First-principles data

When strontium monoaluminate in Fd3̄m is calculated with DFT (PBEsol) (remark: without LO-TO splitting), the top optical phonon is 751 cm-1.